Simulation summary

Crystal	System	Functional	Remark	Result
Y$_{3}$Al$_{5}$O$_{12}$ garnet	Rh on the Y site	HSE06 hybrid DFT	-	zero phonon line (electron capture at charge 0) 3.44 eV; relaxation energy (electron capture at charge 0) 1.50 eV; mean phonon energy (electron capture at charge 0) 68 meV; lower bound on the Huang Rhys factor (electron capture at charge 0) 22.2; classical barrier to nonradiative capture (electron capture at charge 0) 0.63 eV; emission peak if radiative (electron capture at charge 0) 1.95 eV
amorphous Ni48Al12N40	melt-quenched, begun with parallel moments, atoms at rest, two spin channels in parallel	PBEsol + Kubo-Greenwood	this method missed its lab check on glasses; spin mixing could raise it; the true value may be far higher, owing to localization; some light atoms bonded to each other; partly a metal with trapped N2 molecules; its elements have begun to separate, so it may depend on the cell's size; not fully relaxed; a learned potential made the glass	residual resistivity 318 μΩ cm
gaseous Si(OMe)3(dmae)	name: (2-dimethylaminoethoxy)trimethoxysilane	ωB97X-D3(BJ)	-	Si-O distance (center to ligand) 1.632 Å; Si-N distance 3.059 Å; smallest N-Si-O angle 70 degrees; largest N-Si-O angle 172 degrees; smallest O-Si-O angle 104 degrees; largest O-Si-O angle 117 degrees
α-cristobalite SiO2(101) with 4.9 single silanols per nm²	band of the bend of OH bonded to Si (mixed with the bend of CH bonded to two C and Ru; the 2nd highest in wavenumber of 3 such; one mode per cell) at the reacting site before the step O-Ru(C5H5)(CO)2* + H2O → O-Ru(OH)(CO)2* + CpH (earlier: RuCpEt(CO)2 binds at O-H and loses Et as C2H6), 1.6 nm² cell	DFT (PBEsol)	not checked against measurements	infrared intensity (per cell, field normal to the surface) 11 km/mol
amorphous In-Ga-Zn oxide (In:Ga:Zn = 1:1:2)	O atom (bonded to 2 Ga and 1 Zn; 3.08 Å from the defect) at interstitial H (charge -1; as H on metal; nearest metals Zn at 1.7 Å, Ga at 1.7 Å, Zn at 2.6 Å, Ga at 3.2 Å and In at 3.3 Å)	r2SCAN meta-GGA	not checked against measurements; a learned potential made the glass; usually not the lowest form at this charge; includes a lasting rearrangement of the glass; without the cell's charged background, about 0.2 eV higher per unit of positive charge; with the core hole its sign may differ	initial-state O 1s binding-energy shift (relative to its element's mean in the defect-free film) 0.09 eV; initial-state O 1s binding-energy shift (relative to the same atom without the defect) 0.06 eV
the gas-phase ligand exchange SiBr4 + BCl3 → SiBr3Cl + BBrCl2	-	transition-state theory with Eckart tunneling on r2SCAN-D4//ωB97X-D3(BJ)	not checked against measurements	log10 of the rate constant in cm³ molecule⁻¹ s⁻¹ (100 °C, high-pressure limit) -34.6; log10 of the rate constant in cm³ molecule⁻¹ s⁻¹ (200 °C, high-pressure limit) -30.4; log10 of the rate constant in cm³ molecule⁻¹ s⁻¹ (300 °C, high-pressure limit) -27.6; log10 of the rate constant in cm³ molecule⁻¹ s⁻¹ (400 °C, high-pressure limit) -25.6
adsorbed CHCC → adsorbed CCC + adsorbed H on θ-CuAl$_{2}$(101) with Al/Cu termination	-	harmonic transition-state theory on rev-vdW-DF2	this method missed its lab check on barriers; the surface itself rearranges	log10 of the forward rate constant in s⁻¹ (200 °C) -3.1; log10 of the forward rate constant in s⁻¹ (300 °C) -0.3; log10 of the forward rate constant in s⁻¹ (400 °C) 1.7; log10 of the backward rate constant in s⁻¹ (300 °C, per site at unit coverages) 5.0
cobalt substituting for Al at the Σ11 (113)[1$\bar{1}$0] symmetric tilt grain boundary in L1₂ Al$_{3}$Sc	1.81 solute atoms per nm²	r2SCAN + Landauer transport	this method missed its lab check on pure metals' clean boundaries; the solute hardly binds there; the solute's site lies off the boundary plane; what a magnetic solute adds depends strongly on the functional; the functionals differ on the solute's moment; may not be converged	specific resistance added to the clean boundary's 0.11 fΩ m²; specific resistance 1.85 fΩ m²; mean electron reflection probability 51.4 %; Landauer conductance per area 0.2783 ×10¹⁵ S/m²